Calculated properties

Task: estimate the r²SCAN result for Ag substituting for Ge in MgGeP2 in I-42d (12.5% Ag).
Answer: net spin magnetisation per cell 3 μB and maximum site-projected spin moment 0.314 μB

Q: What does DFT-LDA give for substitutional Re on the Si site (site 1 of 2) in monoclinic SiO2 in #15 (substitution level 1/18)?
A: The net spin magnetisation per cell is 1 μB and the maximum site-projected spin moment is 0.728 μB.

Task: estimate the GGA-PBEsol result for substitutional Sb on the Si site in orthorhombic CdAg2SiS4 in #31 (substitution level 1/4).
Answer: net spin magnetisation per cell 0.926 μB and maximum site-projected spin moment 0.156 μB

Task: estimate the GGA-PBEsol result for the neutral As vacancy (8-fold site) in monoclinic ordered Rb0.5K1.5CuAs in #6 (32-atom supercell) (remark: doubtful).
Answer: net spin magnetisation per cell 0.273 μB and maximum site-projected spin moment 0.017 μB

Task: estimate the AM05 result for substitutional Ge on the N site (next to 3 Al and 1 In) in tetragonal ordered In0.2Al0.8N in #82 (substitution level 1/20).
Answer: net spin magnetisation per cell 0.997 μB and maximum site-projected spin moment 0.277 μB

Task: estimate the HSE result for substitutional Cd on the Mn site in tetragonal MnCuTe2 in #115 (doped with 10% cadmium).
Answer: net spin magnetisation per cell 35 μB and maximum site-projected spin moment 4.470 μB

Task: estimate the r²SCAN result for substitutional Se on the Br site (site 2 of 2) in rhombohedral InTl2ScBr6 in #146 (substitution level 1/18).
Answer: net spin magnetisation per cell 1 μB and maximum site-projected spin moment 0.264 μB

Task: estimate the mTASK result for La substituting for Zr in ZrNbO4F in P2221 (1 in 4).
Answer: net spin magnetisation per cell 1 μB and maximum site-projected spin moment 0.141 μB

Task: estimate the r²SCAN result for a neutral Ga-on-As antisite (next to 4 Al) in Ga3Al3PAs5 in Pmm2 (24-atom cell) (remark: doubtful: the moment doesn't fit the electron count, so bands are partly filled on this k-mesh).
Answer: net spin magnetisation per cell 1.082 μB and maximum site-projected spin moment 0.199 μB

Task: estimate the DFT-LDA result for a neutral Cd vacancy (site 2 of 4) in Cd4Zn3S6Se in R3m (42-atom cell) (remark: doubtful).
Answer: net spin magnetisation per cell 0.372 μB and maximum site-projected spin moment 0.090 μB

Task: estimate the GGA-PBEsol result for substitutional Na on the Mg site (site 1 of 2) in beta-MoMgO4 (substitution level 1/8).
Answer: net spin magnetisation per cell 1 μB and maximum site-projected spin moment 0.081 μB

Task: estimate the optB88-vdW result for substitutional Br on the O site (site 1 of 2) in monoclinic NiB2O4 in #15 (doped with 6.25% bromine) (remark: not the ground state).
Answer: net spin magnetisation per cell 7 μB and maximum site-projected spin moment 1.597 μB

Task: estimate the BEEF-vdW result for Au substituting for V in scheelite-type LuVO4 in I41/a (12.5% Au) (remark: doubtful: the cell's symmetry or starting geometry may have kept it from a lower structure).
Answer: net spin magnetisation per cell 2 μB and maximum site-projected spin moment 0.509 μB

Q: What does GGA-PBEsol give for the neutral I self-interstitial in triclinic Hg2AgI5 in #1 (32-atom supercell)?
A: The net spin magnetisation per cell is 1 μB and the maximum site-projected spin moment is 0.185 μB.

Q: What does HSE give for S substituting for Ni (site 1 of 2) in SrNi4O8 in R-3m (1 in 8)?
A: The net spin magnetisation per cell is 5.936 μB and the maximum site-projected spin moment is 1.730 μB.

Q: What does BEEF-vdW give for As substituting for S (4-fold site) in MgMnBi2S4Br2 in C2/m (1 in 12) (remark: not the ground state)?
A: The net spin magnetisation per cell is 14 μB and the maximum site-projected spin moment is 4.354 μB.

Task: estimate the optPBE-vdW result for a neutral Cu-on-Li antisite in Li2Cu2TeO6 in C2/m (33-atom cell).
Answer: net spin magnetisation per cell 0.001 μB and maximum site-projected spin moment 0.541 μB

Task: estimate the MS-PBEl result for the neutral Na vacancy in cubic RuLuNaH6 in #216 (36-atom supercell).
Answer: net spin magnetisation per cell 1 μB and maximum site-projected spin moment 0.222 μB

Q: What does GGA-PBEsol give for Mo substituting for Ge in GeBi4Te7 in P-3m1 (1 in 4) (remark: doubtful: the moment doesn't fit the electron count, so bands are partly filled on this k-mesh)?
A: The net spin magnetisation per cell is 3.688 μB and the maximum site-projected spin moment is 3.012 μB.

Q: What does mBJ give for the neutral Cl vacancy in tetragonal PbBaCl4 in #123 (24-atom supercell)?
A: The net spin magnetisation per cell is 1 μB and the maximum site-projected spin moment is 0.217 μB.

Task: estimate the GGA-PBEsol result for the neutral Ga vacancy (site 5 of 6) in monoclinic ordered In0.25Ga0.75As0.125Sb0.875 in #8 (48-atom supercell) (remark: doubtful: the moment doesn't fit the electron count, so bands are partly filled on this k-mesh).
Answer: net spin magnetisation per cell 0.778 μB and maximum site-projected spin moment 0.083 μB

Task: estimate the rMGGAC result for substitutional S on the Cl site (site 2 of 2) in rhombohedral RbCl in #160 (doped with 25% sulfur).
Answer: net spin magnetisation per cell 1.001 μB

Task: estimate the DFT-LDA result for substitutional Cr on the vanadium site in orthorhombic VCa3N3 in #63 (substitution level 1/4) (remark: doubtful).
Answer: net spin magnetisation per cell 0.000 μB and maximum site-projected spin moment 0.000 μB

Q: What does r²SCAN give for substitutional H on the O site (site 7 of 7) in monoclinic Mo2Zn3O9 in #11 (substitution level 1/18)?
A: The net spin magnetisation per cell is 1 μB.

Q: What does r2SCAN+D3(BJ)-ATM give for substitutional Re on the In site in thortveitite-type In2Ge2O7 (substitution level 1/6) (remark: doubtful: the moment doesn't fit the electron count, so bands are partly filled on this k-mesh)?
A: The net spin magnetisation per cell is 2.83 μB and the maximum site-projected spin moment is 1.611 μB.

Q: What does r²SCAN give for substitutional Sb on the Ru site in 6H-perovskite Ru2Ba3NaO9 (substitution level 1/4) (remark: not the ground state; doubtful)?
A: The net spin magnetisation per cell is 7 μB.

Task: estimate the rVV10 result for the neutral Br vacancy (3-fold site) in monoclinic Sc2Br2Cl in #12 (30-atom supercell).
Answer: net spin magnetisation per cell 1 μB and maximum site-projected spin moment 0.168 μB

Task: estimate the r2SCAN+rVV10 result for substitutional Mn on the Zn site (site 1 of 2) in orthorhombic ordered Mg0.4Cd0.2Zn0.4O in #44 (substitution level 1/10).
Answer: net spin magnetisation per cell 5 μB and maximum site-projected spin moment 4.169 μB

Q: What does GGA-PBEsol give for substitutional Cd on the Na site in trigonal GaBaNaF6 in #149 (substitution level 1/6)?
A: The net spin magnetisation per cell is 1 μB and the maximum site-projected spin moment is 0.260 μB.

Task: estimate the DFT-LDA result for the neutral Mg vacancy (site 2 of 2) in monoclinic ordered Mg0.25Zn0.75S0.875Se0.125 in #8 (32-atom supercell) (remark: doubtful: the moment doesn't fit the electron count, so bands are partly filled on this k-mesh).
Answer: net spin magnetisation per cell 1.723 μB and maximum site-projected spin moment 0.483 μB

Task: estimate the r²SCAN result for the neutral Mn vacancy (site 1 of 2) in triclinic MnYGeO5 in #2 (32-atom supercell).
Answer: net spin magnetisation per cell 3 μB and maximum site-projected spin moment 2.522 μB

Task: estimate the TASK result for substitutional Pb on the B site in tetragonal CuBO2 in #122 (substitution level 1/10).
Answer: net spin magnetisation per cell 0.996 μB and maximum site-projected spin moment 0.270 μB